At the DFT (LDA) level, the strontium lead hydride SrPbH<sub>4</sub> [P-6m2, #187] shows a length of lattice vector a of 3.984 Å, a c of 5.248 Å, a density of 6.880 g/cm^3 and an average distance from each atom to its closest neighbor of 2.397 Å.